formula	system	theory	remark	result
amorphous SiO2 with 4.1 OH per nm²	reaction O-H* + TiBr4 → O-TiBr3* + HBr, 1.45 nm² cell, gas at 10 Pa	transition-state theory on rev-vdW-DF2//r2SCAN+rVV10	this method missed its lab check on sticking probabilities; a higher saddle may lie on the way; a lower path may exist; one patch of a glass that a learned potential made; the slab has a lower form	log10 of the backward rate constant (s⁻¹) at 250 °C 9.7; log10 of the reaction probability at 250 °C -4.0
bare tungsten(110)	reaction Mo(NtBu)2(NMe2)2 → Mo(NtBu)2(NMe2)* + NMe2* (Mo(NtBu)2(NMe2)2 = bis(tert-butylimido)bis(dimethylamido)molybdenum) at a full inhibitor layer of 3-hexyne (bound by hexyne → C6H9* + ½ H2; 3.4 per nm²), less one molecule per cell,, 1.48 nm² periodic slab, gas held at 10 Pa	transition-state theory on r2SCAN+rVV10	not checked against measurements; a higher saddle may lie on the way; a product has no bond to the surface, and might desorb; other bonds change too; the inhibitors move aside, over an unknown barrier; with estimated vibrations	log10 of the backward rate constant (s⁻¹) at 250 °C -18.3
bare copper(111)	reaction C4H10O3P* → C4H10O2P* + O* at a full inhibitor layer of butylphosphonic acid (bound by BuPO3H2 → PC4H10O3* + ½ H2; 5.4 per nm²), surface cell area 1.48 nm²	transition-state theory on r2SCAN+rVV10	this method missed its lab check on layers' densities and losses; other bonds change too; the products may lie far above their lowest places	log10 of the backward rate constant (s⁻¹) at 250 °C 10.6
bare ruthenium(0001)	reaction Ru(EtCp)2 → C14H17Ru* + H* (by C-H scission; Ru(EtCp)2 = bis(ethylcyclopentadienyl)ruthenium) at a full inhibitor layer of hexamethyldisilazane (bound by SiMe3(NHSiMe3) → Si2C6H18N* + ½ H2; 1.9 per nm²), less one molecule per cell,, 1.57 nm² periodic slab, gas held at 10 Pa	transition-state theory on optB88-vdW//r2SCAN+rVV10	not checked against measurements; a higher saddle may lie on the way; other bonds change too; with estimated vibrations	log10 of the backward rate constant (s⁻¹) at 250 °C 8.2; log10 of the reaction probability at 250 °C 0.0
clean TiN(100)	reaction Mo(PhEt)2 → Mo(PhEt)* + PhEt* (Mo(PhEt)2 = bis(ethylbenzene)molybdenum) at a full inhibitor layer of bis(dimethylamino)dimethylsilane (bound by SiMe2(NMe2)2 → SiC4H12N* + C2H6N*; 1.1 per nm²), less one molecule per cell,, 1.78 nm² periodic slab, gas held at 10 Pa	transition-state theory on rev-vdW-DF2//r2SCAN+rVV10	not checked against measurements; from a constrained structure, not a true saddle; with estimated vibrations	log10 of the backward rate constant (s⁻¹) at 250 °C 3.0
amorphous Si$_3$N$_4$ with 4.3×10¹⁴ cm⁻² NH$_2$ and 4.3×10¹⁴ cm⁻² NH	reaction N-H* + MoO2Br2 → N-MoO2Br* + HBr at a full inhibitor layer of acetylacetone (enol) (bound by Hacac + NH2* → C5H7O2* + NH3; 3.4 per nm²), 1.16 nm² periodic slab, gas held at 10 Pa	transition-state theory on rev-vdW-DF2//r2SCAN+rVV10	not checked against measurements; a higher saddle may lie on the way; an unconfirmed saddle; its edge-sharing tetrahedra may be unusually reactive; one patch of a glass that a learned potential made; other bonds change too; the slab has a lower form; with estimated vibrations	log10 of the backward rate constant (s⁻¹) at 400 °C 4.7
bare cobalt(0001)	reaction Ru(tmm)(CO)3 → C7H5O3Ru* + H* (by C-H scission; Ru(tmm)(CO)3 = tricarbonyl(trimethylenemethane)ruthenium) at a full inhibitor layer of (dimethylamino)trimethylsilane (bound by SiMe3(NMe2) → SiC5H14N* + ½ H2; 2.0 per nm²), less one molecule per cell,, 1.47 nm² periodic slab, gas held at 10 Pa	transition-state theory on optB88-vdW//r2SCAN+rVV10	not checked against measurements; an unconfirmed saddle; no path to this product was searched; with estimated vibrations	log10 of the backward rate constant (s⁻¹) at 250 °C 9.1
bare molybdenum(110)	reaction MoCl5 → MoCl4* + Cl* at a full inhibitor layer of butylphosphonic acid (bound by BuPO3H2 → PC4H10O3* + ½ H2; 5.9 per nm²), less one molecule per cell,, 1.54 nm² periodic slab, gas held at 10 Pa	transition-state theory on rev-vdW-DF2//r2SCAN+rVV10	not checked against measurements; a product has no bond to the surface, and might desorb; an unconfirmed saddle; each molecule is taken to wait as the bound ion; the inhibitors move aside, over an unknown barrier; the reference layer relaxed to a lower form; with estimated vibrations	log10 of the backward rate constant (s⁻¹) at 400 °C 5.0
a-HfO$_2$ with a surface OH coverage of 6.7 per nm²	reaction O-[C5H13O2Si]* + Hf(OtBu)4 → O-Hf(OtBu)3* + [C5H13O2Si]OtBu* (Hf(OtBu)4 = tetrakis(tert-butoxo)hafnium) at a full inhibitor layer of trimethoxy(propyl)silane (bound by Si(nPr)(OMe)3 + H* → SiC5H13O2* + CH4O; 2.5 per nm²), 1.19 nm² periodic slab, gas held at 10 Pa	transition-state theory on optB88-vdW//r2SCAN+rVV10	not checked against measurements; a higher saddle may lie on the way; an unconfirmed saddle; one patch of a glass that a learned potential made; other bonds change too; with estimated vibrations	log10 of the backward rate constant (s⁻¹) at 250 °C 3.0
a-Al$_2$O$_3$ with a surface OH coverage of 7.2 per nm²	reaction O-H* + Hf(NMe2)4 → O-Hf(NMe2)3* + HNMe2 (Hf(NMe2)4 = tetrakis(dimethylamido)hafnium) at a full inhibitor layer of bis(dimethylamino)dimethylsilane (bound by SiMe2(NMe2)2 + H* → SiC4H12N* + C2H7N; 1.8 per nm²), less one molecule per cell,, 1.11 nm² periodic slab, gas held at 10 Pa	transition-state theory on optB88-vdW//r2SCAN+rVV10	not checked against measurements; one patch of a glass that a learned potential made; other bonds change too; the slab has a lower form; with estimated vibrations	log10 of the backward rate constant (s⁻¹) at 250 °C -3.9; Arrhenius activation energy for product desorption into the gas phase at 250 °C 1.60 eV; log10 of the desorption rate constant of the gaseous product in s⁻¹ at 250 °C 1.4